Calculated properties

r²SCAN run on amorphous indium gallium zinc oxide with an atomic ratio of In:Ga:Zn = 4:2:3, In atom (bonded to 5 O; 3.64 Å from the defect) at interstitial H (charge -1; as H on metal; nearest metals In at 1.8 Å, Zn at 2.3 Å, In at 2.8 Å, Zn at 3.0 Å and Zn at 3.1 Å) (remark: not checked against measurements; a learned potential made the glass; usually not the lowest form at this charge; without the cell's charged background, about 0.2 eV higher per unit of positive charge; with the core hole its sign may differ) finished: initial-state In 1s binding-energy shift (relative to its element's mean in the defect-free film) = 0.35 eV, initial-state In 1s binding-energy shift (relative to the same atom without the defect) = 0.36 eV
rev-vdW-DF2 run on formation of CHCC* and an adsorbed hydrogen atom from CHCHC* on silicon-terminated C49-type TiSi2(021) (Miller indices for a < c < b) (remark: not checked against measurements) finished: reaction energy (each species adsorbed separately) = 0.44 eV
HSE run on wurtzite cadmium selenide in P63mc, As replacing Se (remark: not checked against measurements) finished: zero phonon line (electron capture at charge 0) = 0.98 eV
DD-PBE0 on HSE06 geometries run on monoclinic zirconium dioxide in P21/c, Cl replacing O, charge +2, spin 1/2, on the O site with 3 Zr at a mean 2.09 Å, about C1 symmetry, nucleus: Zr with 7 O at 2.06 to 2.30 Å and 1 Cl at 2.95 Å, 2.19 Å from the atom with the most spin (remark: this charge is never the stable one; the isotropic part is numerically unsure by about 3 MHz; the isotropic part lacks core polarization) finished: isotropic ⁹¹Zr hyperfine coupling a = 6.38 MHz
rev-vdW-DF2 run on a 2-atom Al cluster on Si(111), with one CH3 on each top Si atom, lowest form found, unreacted with the surface (remark: the same calculation in r2SCAN+rVV10 missed its lab check; a cluster changed between flat and heaped in this method) finished: binding energy per atom against isolated adatoms (positive if bound) = 0.72 eV, energy to detach one atom as an isolated adatom = 1.44 eV, energy per atom relative to the bulk metal = 2.39 eV, binding energy per atom against free atoms (positive if bound) = 0.96 eV
ωB97M-V/SMD//B3LYP-D4 run on the aqueous cleavage of the Si-Si bond of SiH2(OH)-Si(SiH3)3 (a cluster model of silicon) by HF, 3 further explicit waters, etchant at 1 mol/L, associative path (remark: this method missed its lab check; the change with temperature is unreliable) finished: Gibbs energy barrier at 80 °C (largest rise from the reactants or any minimum reached first) = 63.6 kJ/mol, log10 of the Eyring rate per bond in s⁻¹ (80 °C, 1 mol/L of etchant) = 3.5
LAK ΔSCF on r2SCAN geometries run on amorphous In-Ga oxide (In:Ga = 3:1), In atom (with a share of the trapped electrons; neighbours O at 2.07, 2.14 and 2.15 Å; nearest metal In at 2.87 Å; 1.81 Å from the defect) at an O vacancy (charge 0; the missing O was bonded to 4 In; nearest metals In at 1.8 Å, In at 2.2 Å, In at 2.3 Å, In at 2.4 Å and Ga at 3.6 Å) (remark: not checked against measurements; a learned potential made the glass) finished: core-level In 3d binding-energy shift (relative to its element's mean in the defect-free film) = -0.36 eV
r2SCAN+rVV10//rev-vdW-DF2 run on the reaction cyclo[C(CHC)CCCHCH]* → CCHCHC(C)CHC* on Ru(0001) (remark: not checked against measurements) finished: reaction energy (each species adsorbed separately) = -0.90 eV
RPBE//rev-vdW-DF2 run on Ni(acac)2 adsorbed on Si-terminated NiSi2(111), acac: acetylacetonate (remark: the same calculation in rev-vdW-DF2 missed its lab check) finished: adsorption energy (negative if bound) = 0.11 eV, formation energy (against Ni(s), CH4(g), H2O(g) and H2(g)) = 12.96 eV
transition-state theory on rev-vdW-DF2//r2SCAN+rVV10 run on amorphous SiO2 with 4.1 OH per 100 Å² of surface, reaction C4H10O3P* + H2O → BuPO3H2 + OH* at a full inhibitor layer of butylphosphonic acid (bound by BuPO3H2 + OH* → PC4H10O3* + H2O; 3.4 per nm²), lateral cell area 1.45 nm², under 10 Pa of gas (remark: r2SCAN+rVV10 missed its lab check on layers' densities and losses; one patch of a glass that a learned potential made; the slab has a lower form) finished: Arrhenius activation energy of desorption of the gaseous product (250 °C) = 0.91 eV, log10 of the rate constant of desorption of the gaseous product in s⁻¹ (250 °C) = 11.0
r2SCAN with spin–orbit coupling run on YNi12B6 in R-3m, r2SCAN structure finished: product ρλ of resistivity and mean free path (constant mean free path, along a) = 14.8 ×10⁻¹⁶ Ω m², product ρλ of resistivity and mean free path (constant mean free path, along c) = 12.5 ×10⁻¹⁶ Ω m², product ρλ of resistivity and mean free path (constant mean free path, from the conductivity's mean over directions) = 13.9 ×10⁻¹⁶ Ω m²
ωB97M-V//ωB97X-D3(BJ) run on the gas-phase dissociative ionization e⁻ + InCl2(OH) → InCl(OH)⁺ + Cl + 2 e⁻ (remark: not checked against measurements) finished: thermochemical threshold energy at 0 K = 11.64 eV
LAK on r2SCAN geometries run on amorphous indium gallium zinc oxide with an atomic ratio of In:Ga:Zn = 1:1:4, Zn atom (bonded to 5 O; 3.75 Å from the defect) at interstitial H (charge -1; as a hydroxyl; nearest metals Zn at 2.4 Å, Zn at 2.5 Å, Ga at 2.5 Å, Ga at 2.8 Å and In at 3.2 Å) (remark: such values missed their lab check; a learned potential made the glass; it may ionize in a larger cell; metals trap two of the electrons, and in HSE06 such forms are almost never as stable as charge +1; includes a lasting rearrangement of the glass; the sign means little, as η is near 1) finished: quadrupole coupling C_Q of ⁶⁷Zn = -23.5 MHz
LAK on r2SCAN geometries run on amorphous In-Ga-Zn oxide (In:Ga:Zn = 3:1:1), O atom (neighbours Ga at 1.91 Å (which has 4 O), In at 2.16 Å (5 O), In at 2.18 Å (6 O), In at 2.33 Å (6 O); 2.5 Å from the defect) at an O vacancy (charge 0; the missing O was bonded to 3 In and 1 Ga; nearest metals In at 2.1 Å, In at 2.1 Å, Ga at 2.2 Å, In at 2.4 Å and In at 2.6 Å) (remark: such values missed their lab check; a learned potential made the glass; it may ionize in a larger cell) finished: quadrupole coupling C_Q of ¹⁷O = 2.18 MHz, field-gradient asymmetry η = 0.38
transition-state theory on rev-vdW-DF2//r2SCAN+rVV10 run on amorphous HfO2 with 6.7 OH per 100 Å² of surface, reaction Ru(tmm)(CO)3 → Ru(tmm)(CO)2* + CO (Ru(tmm)(CO)3 = tricarbonyl(trimethylenemethane)ruthenium) at a full inhibitor layer of ethanol (bound by EtOH + OH* → C2H5O* + H2O; 5.9 per nm²), less one molecule per cell,, lateral cell area 1.19 nm², under 10 Pa of gas (remark: not checked against measurements; one patch of a glass that a learned potential made; with estimated vibrations) finished: log10 of the net rate per site in s⁻¹, ignoring competing reactions (150 °C) = -25.5, log10 of the net rate per site in s⁻¹, ignoring competing reactions (250 °C) = -20.6, log10 of the net rate per site in s⁻¹, ignoring competing reactions (350 °C) = -17.3
LAK on r2SCAN geometries run on 3C-SiC (space group F-43m) with 0.926% of the C atoms replaced by Sb (4.5×10²⁰ cm⁻³), without spin-orbit coupling, periodic arrangement of neutral dopant atoms, undoped bulk r2SCAN cell dimensions (remark: the same calculation in HSE06 missed its lab check) finished: optical effective mass (undoped host with as many electrons in rigid bands) = 0.337 m_e, unscreened plasma energy (undoped host with as many electrons in rigid bands) = 1.35 eV
r²SCAN run on zincblende gallium phosphide in F-43m, W replacing Ga, lowest-energy configuration for each charge state (remark: not checked against measurements) finished: lowest principal value of the elastic dipole (positive if it expands the crystal) (charge 0) = 0.8 eV, middle principal value of the elastic dipole (positive if it expands the crystal) (charge 0) = 0.8 eV, highest principal value of the elastic dipole (positive if it expands the crystal) (charge 0) = 2.4 eV
transition-state theory on rev-vdW-DF2//r2SCAN+rVV10 run on amorphous Si3N4 with 4.3 NH2 and 4.3 NH per nm², reaction N-H* + Ru(EtCp)2 → N-Ru(EtCp)* + EtCpH (Ru(EtCp)2 = bis(ethylcyclopentadienyl)ruthenium) at a full inhibitor layer of benzotriazole (bound by benzotriazole + NH2* → C6H4N3* + NH3; 3.4 per nm²), less one molecule per cell,, 1.16 nm² cell, gas at 10 Pa (remark: not checked against measurements; its edge-sharing tetrahedra may be unusually reactive; one patch of a glass that a learned potential made; the slab has a lower form; with estimated vibrations) finished: log10 of the net rate per site in s⁻¹, ignoring competing reactions (150 °C) = -24.6, log10 of the net rate per site in s⁻¹, ignoring competing reactions (250 °C) = -20.2, log10 of the net rate per site in s⁻¹, ignoring competing reactions (350 °C) = -17.1
HSE06 on r2SCAN geometries run on low-density amorphous InGaZnO4 (4.75 g/cm³), O atom (bonded to 2 In and 1 Ga; 3.37 Å from the defect) at interstitial H (charge +1; as a hydroxyl; nearest metals In at 2.8 Å, In at 2.8 Å, Ga at 2.8 Å, In at 2.9 Å and Ga at 2.9 Å) (remark: such values missed their lab check; a learned potential made the glass) finished: quadrupole coupling C_Q of ¹⁷O = 4.54 MHz
ωB97M-V//ωB97X-D3(BJ) run on gas-phase dissociation YH(OMe)2⁺ (rearranged) → YH(OMe) + OCH3⁺ (rearranged) (remark: not checked against measurements) finished: dissociation energy at 0 K = 4.72 eV
r2SCAN+rVV10 run on zinc blende Al0.75Sc0.25N with Be on 18.8% of the cation sites and compensating vacancies on 6.25% of the N sites, stress-free, one quasi-random Al27Sc12Be9N45 cell finished: effective coordination number of N = 3.6, mean bond length of N = 1.871 Å
HSE06-D3(BJ)//r2SCAN+rVV10 run on fluorinated α-Al2O3(0001), with 15.3 F per nm², reaction Al(OCH3)2* + F* → Al vacancy + AlF(OCH3)2(g) at a top Al atom (originally bonded to 3 O and 3 F), 1.37 nm² cell (remark: not checked against measurements; a state may be metastable) finished: desorption energy of the etch product = 5.25 eV
r2SCAN+rVV10 run on a shorted capacitor of polar (Pca21) Hf0.5Zr0.5O2 (111) between Ru(0001) electrodes, 6 cation planes thick, ordered alloy, hcp Ru strained to fit the film, abrupt single-domain model, polarization counted from cubic fluorite, with 1/2 O removed and 1/2 F added for each outermost cation at its top interface, polarized toward the top interface (remark: not checked against measurements) finished: shift of the top interface's electron barrier from the stoichiometric interface's = -0.13 eV
r2SCAN+rVV10 run on monoclinic (P21/c) ZrO2 with Ti on 18.8% of the cation sites, stress-free, one quasi-random Zr26Ti6O64 cell finished: mean Born effective charge of Ti = 5.13 e, mean Born effective charge of Zr = 5.37 e, mean Born effective charge of O = -2.66 e
r²SCAN run on monoclinic (P21/c) ZrO2 with Ti on 6.25% of the cation sites, clamped to the polar phase's (111) plane at +1% biaxial strain, in its own lowest orientation, one quasi-random Zr30Ti2O64 cell (remark: not checked against measurements) finished: shortest edge of the pseudocubic cell = 4.947 Å, middle edge of the pseudocubic cell = 5.118 Å, longest edge of the pseudocubic cell = 5.311 Å
r²SCAN run on Cl on O's site in amorphous Ga-Zn oxide (Ga:Zn = 1:5), at an O site originally bonded to Zn at 1.82 Å, Zn at 2.05 Å, Zn at 2.12 Å, Zn at 2.18 Å (remark: a learned potential made the glass; not checked against measurements; one site in one model; in a larger cell the conduction band may take its electrons) finished: transition level below conduction band (+1/-1) = -0.44 eV
r2SCAN ΔSCF on r2SCAN+rVV10 geometries run on gaseous trifluoroacetylacetone (enol) (Htfac), O atom (bonded to C; accepting an H bond from O), in the isolated-molecule limit finished: core-level O 1s binding energy (from the vacuum level, calibrated to one measured line) = 538.03 eV, core-level O 1s binding-energy shift (relative to O bonded to 2 H in gaseous H2O) = -1.87 eV, initial-state part of the O 1s shift (relative to O bonded to 2 H in gaseous H2O) = 0.45 eV, final-state (screening) part of the O 1s shift (relative to O bonded to 2 H in gaseous H2O) = -2.32 eV
ωB97M-V//ωB97X-D3(BJ) run on gaseous CrO2Cl(NH2), name: amidochlorodioxochromium finished: Cr 3d share of the extra electron's orbital in the relaxed anion = 64 %, O 2p share of the extra electron's orbital in the relaxed anion = 19 %, Cl 3p share of the extra electron's orbital in the relaxed anion = 8 %, share of the extra electron's orbital in the relaxed anion that lies outside the free atoms' occupied shells = 5 %, root-mean-square radius of the extra electron's orbital in the relaxed anion = 1.3 Å
optB88-vdW//rev-vdW-DF2 run on the reaction CH3N(CH3)CHCHN(CH3)CH3* + O* → CH3N(CH3)CHCN(CH3)CH3* + OH* on Co(0001) (remark: not checked against measurements) finished: reaction energy (each species adsorbed separately) = 0.00 eV
PBE0-D3(BJ)//ωB97X-D3(BJ) run on the gas-phase dissociation CH2ClBr → CHClBr + H (remark: not checked against measurements) finished: bond dissociation energy at 0 K = 3.91 eV
r2SCAN+rVV10 run on carbon-doped oxide (SiCOH) with one CH3 per Si (amorphous Si22C22O33H66 model), reaction Si-O + HF → Si-F + H-O of one molecule with one Si-O bond, one bond chosen for a low TS, 1.63 Å long, coordination 3 O + 1 C at the attacked Si and 2 Si at the leaving O, angle at that O 132° (remark: the glass is a bond-switching model) finished: theoretical gap of the cell at Γ (before the molecule comes) = 5.89 eV, theoretical gap of the cell at Γ (with the molecule beside it, before it reacts) = 5.89 eV, theoretical gap of the cell at Γ (in the product) = 5.92 eV
r2SCAN+rVV10//rev-vdW-DF2 run on decomposition of surface-bound CH2CH to surface-bound CH2C and hydrogen adatom on Pt(111) (remark: the same calculation in rev-vdW-DF2 missed its lab check) finished: activation barrier from the adsorbed reactant = 0.36 eV